According to HSE, hexagonal ZnNaP [P63/mmc] has a theoretical band gap E_g of 1.9 eV.
According to HSE, RbPbBr3 [Cmcm] has a theoretical band gap E_g of 3.6 eV.
According to r2SCAN+D4, HfNBr [Pmmn] has a theoretical band gap E_g of 2.5 eV.
At the HSE level, trigonal rubidium hexafluorogermanate shows a theoretical band gap E_g of 8.8 eV.
According to r2SCAN+rVV10, Hg3ZnTe4 [P-43m] has a theoretical band gap E_g of 0.1 eV.
According to HSE, monoclinic NbLaBa2O6 [C2/m] has a theoretical band gap E_g of 4.6 eV.
At the HSE level, tetragonal BeTl2SiTe4 [I-42m] shows a theoretical band gap E_g of 0.8 eV.
According to HSE, Mg2Zn3SeS4 [I-4m2] has a theoretical band gap E_g of 3.5 eV.
At the r²SCAN level, tetragonal SrRbAs [P4/nmm] shows a theoretical band gap E_g of 1.3 eV.
According to HSE, orthorhombic MgLi2SiS4 [Pmn21] has a theoretical band gap E_g of 4.5 eV.
At the r²SCAN level, Cs2SiF6 [Fm-3m] shows a theoretical band gap E_g of 8.1 eV.
According to GGA-PBEsol, Rb2SiF6 [P-3m1] has a theoretical band gap E_g of 7.2 eV.